{"compound": "tetragonal VMnRuGa", "space_group": "P4mm", "method": "r2SCAN + spin-orbit coupling", "magnetic anisotropy constant [MJ/m³]": -0.15, "magnetic anisotropy energy [meV per magnetic atom]": -0.025}
{"compound": "rhombohedral cadmium carbodiimide (CdCN2)", "space_group": "R-3m", "system": "cadmium-on-nitrogen antisite defect (Cd_N), assuming phase equilibrium with the bulk decomposition products", "method": "r2SCAN with HSE06 band edges", "remark": "further charges may be stable", "formation energy with Fermi level at valence band top (charge +3) [eV]": 0.59, "formation energy with Fermi level at valence band top (charge +2) [eV]": 1.76}